Within r2SCAN molecular dynamics, the recoil ejection of W from the surface of bare W(100) (kick 25° from the outward normal at a random open azimuth to the W atom, which has 9 W-W bonds to the surface and is outermost, 0.80 nm² cell at 0 K, one trajectory after a recoil of 13.4 eV) is found to have an attractive force drawing W back to the surface after 153.09 fs of 1.70 eV/Å, an attractive force drawing W back to the surface after 194.86 fs of 1.11 eV/Å, an attractive force drawing W back to the surface after 251.62 fs of 0.56 eV/Å and an attractive force drawing W back to the surface after 319.02 fs of 0.26 eV/Å.